First-principles data

interstitial F at the Σ9 (221)[1-10] symmetric tilt grain boundary in fluorite CoSi2, 0.79 solute atoms/nm² | r²SCAN (remark: not checked against measurements) | segregation energy from the same sort of site in bulk CoSi2 (negative if bound) (most stable site) -1.56 eV